First-principles data

With r2SCAN, we obtain for MnFe3Ni [R3m] (remark: doubtful) a volume of 12.2 Å³/atom.
Calculations on Ca4MgCdP2As2 [Cm] with vdW-DF yield a volume of 26.0 Å³/atom.
Calculations on triclinic La4TeSe2S5 [P1] with GAM yield a volume of 26.8 Å³/atom.
With LDA, we obtain for orthorhombic K2HfH2F4 [Amm2] a volume of 12.1 Å³/atom.